{"compound": "K₂ZrGe₂O₇", "space_group": "C2/c", "system": "hydrogen interstitial (Hᵢ)", "method": "HSE06 hybrid DFT", "transition level above valence band (+1/-1) [eV]": 4.44, "transition level below conduction band (+1/-1) [eV]": 1.50}
{"compound": "MgHgSn₂As₄", "space_group": "I-4", "system": "mercury vacancy (V_Hg)", "method": "r2SCAN+rVV10 with HSE06 band edges", "remark": "further charges may be stable", "transition level above valence band (0/-2) [eV]": 0.16, "transition level below conduction band (0/-2) [eV]": 0.30}